First-principles data

NiAs-type NiBi in P63/mmc, (10-10) surface, 10.7 Å film / PBEsol / γ_surf: 0.9 J/m^2
Ta₄CN in P2₁/m / PET-OMat-S (machine-learned potential) / volume per atom: 14 Å³/atom